Computed values

With HSE, we obtain for V6NiP (P-3) a density of states within about 0.4 eV of the Fermi level of 0.720 states/eV per atom.

Calculations on Hf4PbSe8Te2 (P3m1) with HSE yield a density of states within about 0.4 eV of the Fermi level of 0.064 states/eV per atom.

Calculations on Ni2Cu4Al9 (P-3m1) with WC yield a density of states within about 0.4 eV of the Fermi level of 0.238 states/eV per atom.

Calculations on Hf2TaNbS8 (P3m1) with HSE yield a density of states within about 0.4 eV of the Fermi level of 0.283 states/eV per atom.

Calculations on Cd6SnS3Se4 (Cm) (-1% (001) biaxial strain) with GGA-PBEsol yield a density of states within about 0.4 eV of the Fermi level of 0.082 states/eV per atom, an energy relative to the unstrained cell of 1.805 meV/atom and a mean in-plane stress, positive in tension of -1.198 GPa.

With AM05, we obtain for Co3Al2Se6 (R3) a density of states within about 0.4 eV of the Fermi level of 1.067 states/eV per atom, a spin polarisation near the Fermi level of -55.63 % and a largest spin moment on one atom of 2.117 μB.

With HSE, we obtain for Mo3IrPtAl3 (P3) (P3 atomic arrangement with 58% mixed pairs) a density of states within about 0.4 eV of the Fermi level of 0.569 states/eV per atom.

Calculations on Co3RuNi4Si4 (P-1) (+2% biaxial strain in the (100) plane, other dimensions held) with r²SCAN yield a density of states within about 0.4 eV of the Fermi level of 0.806 states/eV per atom, an energy relative to the unstrained cell of 13.84 meV/atom and a mean in-plane stress, positive in tension of 9.617 GPa.

Calculations on Rh4Ir6NiRu (P-1) with r²SCAN yield a density of states within about 0.4 eV of the Fermi level of 1.101 states/eV per atom.

With r²SCAN, we obtain for Fe5CoRh2 (P4/mmm) a density of states within about 0.4 eV of the Fermi level of 0.422 states/eV per atom, a spin polarisation near the Fermi level of -43.45 % and a largest spin moment on one atom of 3.122 μB.

Calculations on WTi3O8 (Immm) (-1.2% (001) biaxial strain) with r²SCAN (remark: doubtful: the average over energy may be far from the value at the Fermi level itself, and can even change the other way) yield a density of states within about 0.4 eV of the Fermi level of 0.367 states/eV per atom.

Calculations on In5B3As5Sb3 (R3m) with LDA yield a density of states within about 0.4 eV of the Fermi level of 0.197 states/eV per atom.

With GGA-PBEsol, we obtain for Zr3NbGa2C2 (P-3m1) (P-3m1 atomic arrangement with 0% mixed pairs) a density of states within about 0.4 eV of the Fermi level of 0.405 states/eV per atom and an energy relative to the P3m1 order of 9.407 meV/atom.

With SG4, we obtain for Ta4Nb7 (P-1) (at 6 GPa) a density of states within about 0.4 eV of the Fermi level of 1.383 states/eV per atom.

With GFN1-xTB (tight binding), we obtain for Ge5Si3C6 (Cm) (-1% (001) biaxial strain) a density of states within about 0.4 eV of the Fermi level of 0.132 states/eV per atom.

Calculations on Fe5Pt4Ni4 (I4/m) (at a pressure of 4 GPa) with r²SCAN yield a density of states within about 0.4 eV of the Fermi level of 0.764 states/eV per atom, a spin polarisation near the Fermi level of -63.05 % and a largest spin moment on one atom of 3.092 μB.